DFT results

| Formula | Case | Theory | Remark | Atomic s spin population ρs in the PAW sphere [electrons] | p component of the local spin magnetization in the PAW sphere [electrons] |
|---|---|---|---|---|---|
| non-crystalline InGaZnO4 | O atom (neighbours Ga at 1.93 Å (which has 5 O), Zn at 1.95 Å (4 O), In at 2.13 Å (6 O), Zn at 2.27 Å (5 O); 2.52 Å from the defect) at interstitial H (charge 0; as H on metal; nearest metals Zn at 1.8 Å, Ga at 2.5 Å, Ga at 2.6 Å, Ga at 2.8 Å and Zn at 2.9 Å) | HSE06 on r2SCAN geometries | a learned potential made the glass; the structure isn't a minimum in HSE06; this form is never the stable one in HSE06 | 0.004 | 0.067 |